Co2MnGe (Fm-3m), (110) surface by DFT-r2SCAN → surface energy 2.06 J/m2
orthorhombic Nb₂ON₂F (Fmmm, no. 69) by DFT-r2SCAN → least plasma energy over polarisations 0.74 eV, ratio of the second-greatest to the greatest of the three principal plasma energies 0.20, share of sunlight that a flat surface absorbs 70 %, transmittance of daylight through a film 10 nm thick 79 %, plasmonic quality −ε1/ε2 at 633 nm 0.00, reflectance at 633 nm 18 %
TiSn6O8 (P21/c) by Meep, on r2SCAN with the gap of HSE06 → wire-grid extinction ratio at 248 nm 29.5 dB, wire-grid transmittance at 248 nm 44 %
tetragonal Ba₄Bi₂Te (barium bismuth telluride) (I4̄2d, no. 122), (100)-oriented surface by r2SCAN+rVV10 (remark: may be polar) → surface energy 0.70 J/m2
cubic Ni₃Zn₃Ge₄ (nickel zinc germanide) (Im3̄m, no. 229) by DFT-r2SCAN → formation energy -0.12 eV/atom
trigonal LiGa₃SnP₄ (lithium gallium tin phosphide) (P3m1, no. 156) by r2SCAN+rVV10 → volume 21.2 Å³/atom
trigonal silicon phosphide (SiP) (P3̄m1, no. 164) by r2SCAN+rVV10 → formation energy -0.16 eV/atom; vs observed: SiP (Cmc21): formation enthalpy = -15 kcal/mol
trigonal Ba₃Sc₂IrO₉ (barium scandium iridium oxide) (P3̄m1, no. 164) by DFT-r2SCAN → shear modulus 81 GPa, Young's modulus 203 GPa
trigonal GdAu₃O₆ (gadolinium gold oxide) (P3̄m1, no. 164) by DFT-r2SCAN → density 9.72 g/cm³, energy above competing phases -18 meV/atom, cohesive energy 4.24 eV/atom
rhombohedral Ru₄MoNb₃Li₃Ge₄ (R3m, no. 160), temperature: 300 by Boltzmann equation in PET-MAD, on a structure that the potential relaxed and DFT didn't → share of the lattice thermal conductivity that is tunnelling between modes at 300 K by the Boltzmann equation in a learned potential 1.54 %, share of the heat-carrying phonons' scattering that is by four-phonon collisions at 300 K by the Boltzmann equation in a learned potential 4.7 %, free path beyond which half of the heat is carried at 300 K by the Boltzmann equation in a learned potential 44.0 nm, lattice thermal conductivity along a at 300 K by the Boltzmann equation in a learned potential 17.26 W/(m K), lattice thermal conductivity along b at 300 K by the Boltzmann equation in a learned potential 17.26 W/(m K), lattice thermal conductivity along c at 300 K by the Boltzmann equation in a learned potential 12.67 W/(m K)
wurtzite beryllium selenide, temperature: 300 by r2SCAN+rVV10 → lattice thermal conductivity along c at 300 K by the Boltzmann equation in r2SCAN 83.93 W/(m K)
orthorhombic aluminum titanate (Al₂TiO₅) (Pnnm, no. 58) by DFT-r2SCAN → volume 11.7 Å³/atom